DFT results

| Formula | Symmetry | Theory | Voigt–Reuss–Hill shear modulus [GPa] | Hill Young's modulus E_H [GPa] | Isotropic Poisson ratio (VRH) | Isotropic aggregate V_P [km/s] | Polycrystalline transverse sound velocity [km/s] | Debye temperature Θ_D from the average sound velocity [K] |
|---|---|---|---|---|---|---|---|---|
| CsRb3I8 | Cm | PET-OMAD-S (machine-learned potential) | 2.59 | 7.00 | 0.350 | 1.711 | 0.821 | 74.31 |